Computed values

At the r²SCAN-D4//ωB97X-D3(BJ) level, the gas-phase dissociation AuCl(PF3) → Au(PF3) + Cl (remark: not checked against measurements) shows a D_0 of 4.55 eV.

According to HSE, Cl on P's site in free-standing monolayer phosphorene (remark: depends on the cell's size; not checked against measurements) has a formation energy when neutral (from Cl2 gas and black P) of 0.55 eV and a formation energy when neutral (with P from the monolayer itself and the rest from the elements) of 0.56 eV.

At the rev-vdW-DF2//r²SCAN+rVV10 level, the reaction [C2H5O]* + MoF6 → F* + [C2H5O]MoF5 at a full inhibitor layer of ethanol (bound by EtOH + OH* → C2H5O* + H2O; 5.4 per nm²) on amorphous Al2O3 with 7.2 OH per nm² (1.11 nm² cell) (remark: not checked against measurements; a higher saddle may lie on the way; from a constrained structure, not a true saddle; one patch of a glass that a learned potential made; the slab has a lower form) shows an apparent barrier (transition state vs. separated reactants) of -0.18 eV and an activation energy from the adsorbed state of 0.14 eV.

According to HSE, Li on the Ga site in monoclinic Ga2O3 (Ga site, CN = 6 (O), d_avg = 2.00 Å, M = 1 μB (q = -1), 0 μB (q = -2), metastable at q = -1) (remark: such values missed their lab check) has an emission FWHM at 0 K for electron capture in charge state -1 of 0.62 eV.

At the RPBE level, Σ3 (110)/(114)[1-10] asymmetric tilt grain boundary in fcc Al (remark: not checked against measurements) shows a work of separation, W_sep of 1.54 J m⁻².

According to rev-vdW-DF2 on r²SCAN+rVV10 geometries, the reaction P-O + HF → P-F + H-O of one molecule with one P-O bond in borophosphosilicate glass with three B and two P to 14 Si (modelled as Si28B6P4O75) (at one 1.57 Å bond picked as typical, with the attacked P bonded to 4 O, and the leaving O to 1 P and 1 Si at an angle of 134° to the bond) (remark: the same calculation in r2SCAN+rVV10 missed its lab check on reaction energies; the glass is a bond-switching model) has an E(product) − E(empty glass) − E(free molecule) of -0.16 eV.

At the scalar-relativistic r²SCAN level, an isolated pair of neutral Cl and Sb atoms (lowest electronic state found) shows a highest occupied molecular orbital energy at a separation of 1.2 Å of -3.88 eV, a highest occupied molecular orbital energy at a separation of 1.3 Å of -3.93 eV, a highest occupied molecular orbital energy at a separation of 1.4 Å of -4.02 eV, a highest occupied molecular orbital energy at a separation of 1.5 Å of -4.14 eV, a highest occupied molecular orbital energy at a separation of 1.6 Å of -4.30 eV and a highest occupied molecular orbital energy at a separation of 1.8 Å of -4.66 eV.

According to GGA-PBEsol, polar orthorhombic (Pca21) HfO2 with Al on 12.5% of the cation sites, Ce on 6.25% of the cation sites and compensating vacancies on 3.12% of the O sites (stress-free, one quasi-random Hf26Al4Ce2O62 cell, uniform polarization reversal with oxygen crossing the cation planes, through Pbcm) (remark: not checked against measurements) has a ferroelectric switching energy barrier of 174.5 meV per formula unit, an E_reversed − E_initial (dopants fixed in place) of 6.9 meV per formula unit and a half of the polarisation reversal 2P_s along the c-axis of 81.1 μC/cm2.

At the r²SCAN level, the Cl–vacancy complex in Ir (Fm-3m) (equilibrium vacancies, 1 bar HCl + 1 bar H2, compound formation excluded) (remark: not checked against measurements) shows a log10 of the equilibrium concentration of dissolved Cl in atoms per host atom at 100 °C of -76.5, a log10 of the equilibrium concentration of dissolved Cl in atoms per host atom at 400 °C of -44.1 and a log10 of the equilibrium concentration of dissolved Cl in atoms per host atom at 800 °C of -29.0.

According to transition-state theory on rev-vdW-DF2//r²SCAN+rVV10, tricarbonyl(1,3-cyclohexadiene)ruthenium adsorbed on O-terminated TiN(111) with 1 ML O on the sites of the next N layer and H on 1/3 of the O atoms (0.93 nm² supercell) (remark: not checked against measurements) has an Arrhenius E_a for molecular desorption at 250 °C of 0.62 eV, a log10(k_des/s⁻¹) for molecular desorption at 150 °C of 10.7, a log10(k_des/s⁻¹) for molecular desorption at 250 °C of 12.1 and a log10(k_des/s⁻¹) for molecular desorption at 350 °C of 13.1.

According to transition-state theory on rev-vdW-DF2//r²SCAN+rVV10, the reaction N-H* + SiMe3Cl → N-SiMe2Cl* + CH4 (first ligand exchange) on β-Si3N4(0001) with 6.0 NH2 and 6.0 NH per nm² (1.50 nm² cell) (remark: r2SCAN+rVV10 missed its lab check on barriers; a higher saddle may lie on the way) has a common logarithm of the rate constant in s⁻¹ for the adsorbed reactant to cross the barrier at 300 °C of -7.9 and a common logarithm of the rate constant in s⁻¹ for the adsorbed reactant to cross the barrier at 400 °C of -5.1.

According to LAK, interstitial F in a stack of monoclinic HfO2(001) between Ti3AlC(001) electrodes (4.1 Å inside the electrode from interface 1, 7.5×10¹³ per cm²) (remark: one site in one model) has a Bader charge of the F atom of -0.98 e.